{"compound": "Al2SbAs", "space_group": "P-4m2", "system": "B on Sb's site, an ordered alloy", "method": "DD-RSH-CAM", "remark": "a further charge may be stable", "highest stable charge q [e]": 0.00, "lowest charge state that is stable [e]": -2}
{"compound": "tetragonal PbTiO₃", "system": "bismuth on the titanium site", "method": "r2SCAN with HSE06 band edges", "remark": "a further charge may be stable; this method missed its lab check", "highest stable charge q [e]": 1, "lowest charge state that is stable [e]": -1}
{"compound": "ordered Ga₀.₈₇₅Al₀.₁₂₅As", "space_group": "F4̄3m", "system": "niobium on the gallium site, ordered alloy, Wyckoff position 4a, coordinated by 4 As at an average distance of 2.46 Å", "method": "r2SCAN with HSE06 band edges", "remark": "a charge may not be stable", "highest stable charge q [e]": 2}
{"compound": "CdI2-type HfS₂", "system": "rhenium on the hafnium site", "method": "HSE06", "highest stable charge q [e]": 0.00, "lowest charge state that is stable [e]": -1}
{"compound": "rhombohedral Bi₂Se₃", "system": "interstitial potassium atom", "method": "DD-RSH-CAM", "remark": "a lower state may be missing; this method missed its lab check", "highest stable charge q [e]": 1, "lowest charge state that is stable [e]": 0.00}
{"compound": "MgZn7Se8", "space_group": "F-43m", "system": "Ta on Zn's site, an ordered alloy, on the 4b site with 4 Se neighbours at a mean 2.47 Å", "method": "HSE06", "remark": "a further charge may be stable", "highest stable charge q [e]": 3, "lowest charge state that is stable [e]": 0.00}
{"compound": "wurtzite BeO", "system": "bromine on the oxygen site", "method": "r2SCAN with HSE06 band edges", "remark": "this method missed its lab check", "highest stable charge q [e]": 1, "lowest charge state that is stable [e]": -1}
{"compound": "2H-MoSe₂", "system": "cerium on the molybdenum site", "method": "DD-RSH-CAM", "remark": "not checked against measurements", "highest stable charge q [e]": 0.00, "lowest charge state that is stable [e]": -2}
{"compound": "ZrSiO4", "space_group": "I41/amd", "system": "Ca on Zr's site", "method": "HSE06", "remark": "a further charge may be stable", "highest stable charge q [e]": 0.00, "lowest charge state that is stable [e]": -2}
{"compound": "BiSbTe3", "space_group": "P2/m", "system": "Ag on Bi's site, an ordered alloy", "method": "r2SCAN+rVV10 with HSE06 band edges", "remark": "a further charge may be stable; this method missed its lab check", "highest stable charge q [e]": 0.00, "lowest charge state that is stable [e]": -2}
{"compound": "zinc-blende ZnS", "space_group": "F-43m", "system": "Cu on Zn's site", "method": "DD-RSH-CAM", "remark": "a further charge may be stable; this method missed its lab check", "highest stable charge q [e]": 0.00, "lowest charge state that is stable [e]": -1}
{"compound": "Si₂CN₄", "space_group": "Aea2", "system": "selenium on the nitrogen site, at the 8b Wyckoff position with 1 C nearest neighbours, average distance 1.21 Å", "method": "r2SCAN with HSE06 band edges", "remark": "this method missed its lab check", "highest stable charge q [e]": 1, "lowest charge state that is stable [e]": -1}
{"compound": "cubic BN", "system": "potassium on the boron site", "method": "HSE06", "highest stable charge q [e]": 2, "lowest charge state that is stable [e]": -2}
{"compound": "zinc-blende BP", "system": "interstitial argon atom", "method": "HSE06", "remark": "the carriers may be the host's own; a lower state may be missing; this method missed its lab check", "highest stable charge q [e]": 1, "lowest charge state that is stable [e]": 0.00}
{"compound": "ordered Hf₀.₅Zr₀.₅O₂", "space_group": "P1̄", "system": "gadolinium on the hafnium site, chemically ordered alloy", "method": "DD-RSH-CAM", "remark": "this method missed its lab check", "highest stable charge q [e]": 1, "lowest charge state that is stable [e]": -1}
{"compound": "wurtzite CdSe", "system": "interstitial silver atom", "method": "HSE06", "remark": "a lower state may be missing; this method missed its lab check", "highest stable charge q [e]": 1, "lowest charge state that is stable [e]": 0.00}
{"compound": "ordered ZnSe₀.₂₅S₀.₇₅", "space_group": "P4̄3m", "system": "interstitial boron atom, chemically ordered alloy", "method": "DD-RSH-CAM", "remark": "a lower state may be missing; a further charge may be stable; this method missed its lab check", "highest stable charge q [e]": 3, "lowest charge state that is stable [e]": -1}
{"compound": "ordered Ga₀.₅Al₀.₅Sb", "space_group": "P4̄m2", "system": "interstitial silver atom, chemically ordered alloy", "method": "HSE06", "remark": "a lower state may be missing; this method missed its lab check", "highest stable charge q [e]": 1}
{"compound": "ferroelectric LiTaO3", "space_group": "R3c", "system": "Ag on Ta's site", "method": "DD-RSH-CAM", "remark": "a further charge may be stable; the carriers may be the host's own; a charge may not be stable", "highest stable charge q [e]": 4}
{"compound": "tetragonal BaTiO₃", "space_group": "P4mm", "system": "gadolinium on the barium site", "method": "HSE06", "remark": "the perfect host is probably unstable at 0 K; a further charge may be stable; this method missed its lab check", "highest stable charge q [e]": 1, "lowest charge state that is stable [e]": 0.00}
{"compound": "GaAl3P4", "space_group": "P-43m", "system": "interstitial Pt, an ordered alloy", "method": "HSE06", "remark": "a lower state may be missing; a charge may not be stable; this method missed its lab check", "highest stable charge q [e]": 2}
{"compound": "luzonite Ga₀.₇₅Al₀.₂₅As", "system": "carbon on the aluminum site, chemically ordered alloy", "method": "HSE06", "remark": "this method missed its lab check", "highest stable charge q [e]": 1, "lowest charge state that is stable [e]": -1}
{"compound": "ordered Mg₀.₅Zn₀.₅Se", "space_group": "P4̄m2", "system": "lithium on the zinc site, chemically ordered alloy", "method": "DD-RSH-CAM", "remark": "a lower state may be missing; a further charge may be stable; this method missed its lab check", "highest stable charge q [e]": 1, "lowest charge state that is stable [e]": -1}
{"compound": "ordered Ga₀.₇₅Al₀.₂₅P", "space_group": "P4̄3m", "system": "arsenic on the gallium site, chemically ordered alloy", "method": "r2SCAN with HSE06 band edges", "highest stable charge q [e]": 2, "lowest charge state that is stable [e]": 0.00}